{"compound": "La3Ir2", "space_group": "R-3, rhombohedral", "system": "at the r2SCAN equilibrium geometry", "method": "r²SCAN + spin-orbit coupling + Boltzmann transport with a constant relaxation time", "remark": "the same calculation in r2SCAN missed its lab check on Hall coefficients for a constant mean free path; the structure isn't fully relaxed", "ordinary low-field Hall coefficient R_H for B ∥ a at 295 K (negative for electrons) [×10⁻¹⁰ m³/C]": 3.14, "ordinary Hall resistivity per unit field ρ_H/B at 295 K for weak B along c (negative for electron-like conduction) [×10⁻¹⁰ m³/C]": -12.4, "orientation-averaged normal Hall coefficient at 295 K (low field, negative for n-type conduction) [×10⁻¹⁰ m³/C]": -2.04}
{"compound": "WPt2", "space_group": "Immm", "system": "r2SCAN structure, axes a < b < c", "method": "r²SCAN + spin-orbit coupling + Boltzmann transport with a constant mean free path", "remark": "the same calculation in r2SCAN missed its lab check; so anisotropic that a polycrystal's value can lie far from the mean", "ordinary low-field Hall coefficient R_H for B ∥ a at 295 K (negative for electrons) [×10⁻¹⁰ m³/C]": 2.68, "initial slope dρ_H/dB of the ordinary Hall resistivity for B ∥ b at 295 K (negative if electron-like) [×10⁻¹⁰ m³/C]": 0.248, "ordinary Hall resistivity per unit field ρ_H/B at 295 K for weak B along c (negative for electron-like conduction) [×10⁻¹⁰ m³/C]": 1.70, "orientation-averaged normal Hall coefficient at 295 K (low field, negative for n-type conduction) [×10⁻¹⁰ m³/C]": 1.54}
{"compound": "Zr5ZnSb3", "space_group": "P63/mcm", "system": "r2SCAN structure", "method": "r²SCAN + spin-orbit coupling + Boltzmann transport with a constant mean free path", "remark": "the same calculation in r2SCAN missed its lab check", "ordinary low-field Hall coefficient R_H for B ∥ a at 295 K (negative for electrons) [×10⁻¹⁰ m³/C]": 8.78, "ordinary Hall resistivity per unit field ρ_H/B at 295 K for weak B along c (negative for electron-like conduction) [×10⁻¹⁰ m³/C]": -22.1, "orientation-averaged normal Hall coefficient at 295 K (low field, negative for n-type conduction) [×10⁻¹⁰ m³/C]": -1.50}
{"compound": "NiHg4", "space_group": "Im-3m", "system": "r2SCAN structure", "method": "HSE06 + Boltzmann transport with a constant mean free path", "remark": "the same calculation in r2SCAN missed its lab check", "normal Hall coefficient at 295 K (low field, negative for n-type conduction) [×10⁻¹⁰ m³/C]": 4.06}